First-principles data

At the LDA level, In3As2Sb (Cm) (remark: doubtful: it includes the strain energy of another functional's geometry) shows a formation energy of -0.15 eV/atom.
According to LDA, TiSn2S2Se4 (P3m1) (+1% uniaxial strain along [11-20]) has a volume of 22.3 Å³/atom.
According to PET-OMat-S (machine-learned potential), ScYN2 (C2/m) has a volume of 13.2 Å³/atom.
According to PBEsol, YScAl2N4 (Pmmm) has a volume of 10.9 Å³/atom.
According to PET-OMAD-S (machine-learned potential), HfZr2SiO8 (I-4) (pressurized to 5 GPa) has a volume of 10.3 Å³/atom.
According to MACE-MPA-0+D3(BJ) (machine-learned potential), HfSeTe (P2/m) (+2.4% uniaxial strain along [100], other dimensions held) (remark: without LO-TO splitting) has a highest zone-center phonon of 191 cm-1.
According to GLLB-SC, Ga3PAs2 (Cc) (biaxial ε∥ = +1.5%, (010) plane) has an electron effective mass of 0.06 m_e.
At the r2SCAN level, HfTa2NbC4 (Pmm2) shows a formation energy of -0.85 eV/atom.
At the PBE+U level, Na2B2MnO6 (R-3) shows a volume of 10.2 Å³/atom.
According to GFN1-xTB (tight binding), B2AsN (R3m) has a density of states within about 0.2 eV of the Fermi level of 0.029 states/eV per atom.
According to HSE06@PBE, rutile MgF2 (P4_2/mnm) ((001) biaxial strain, ε∥ = +1.6%, ε⊥ = 0) has a calculated band gap of 8.93 eV. When unstrained MgF2 (P42/mnm) is measured, the band gap is 12.2 eV.
According to revPBE, W2CoAl5 (P4/mmm) has a magnetic moment of 0.21 μB/atom.
According to PBE, ordered Mg0.25Cd0.25Zn0.5Te (Pm) has a mean distance from the Te site to its 4 nearest neighbours of 2.761 Å.
According to PBE+D3(BJ), ordered W0.5Mo0.5S2 (P-6m2) (biaxial ε∥ = +1%, (0001) plane) has a strain normal to the (0001) plane of -0.325 %.
At the PBE+D3(BJ) level, LiMo3S6 (P-3m1) shows a volume of 15.9 Å³/atom.
At the r2SCAN level, Al2O2Se (I4/mmm) shows a density of states within about 0.2 eV of the Fermi level of 0.130 states/eV per atom.